A (110) slab of tetragonal YAu2 in I4/mmm was studied in DFT (r2SCAN), where its specific surface energy equals 1.00 J/m^2.

A (011) slab of orthorhombic TaNb3Ni2 in Fmm2 (non-spin-polarized) was studied in DFT (r2SCAN), where its specific surface energy equals 2.75 J/m^2.

The (100) surface of MnFe4Ga in P-1 was studied in DFT (r2SCAN), where its specific surface energy equals 2.00 J/m^2.

Within DFT (r2SCAN), a (001) slab of triclinic Na13Pb2 in P-1 is found to have a specific surface energy of 0.27 J/m^2.

Within DFT (r2SCAN), a (0001) slab of hexagonal Mg15Si in P-6m2 is found to have a specific surface energy of 0.57 J/m^2.

Within r2SCAN+rVV10, a (110) slab of cubic Cd7ZnTe8 in F-43m is found to have a specific surface energy of 0.37 J/m^2.

The (101) surface of AgAlTeSe in I212121 was studied in DFT (r2SCAN), where its specific surface energy equals 0.38 J/m^2.

Within DFT (r2SCAN), a (0001) slab of hexagonal TmMn6Sn6 in P6/mmm is found to have a specific surface energy of 0.83 J/m^2.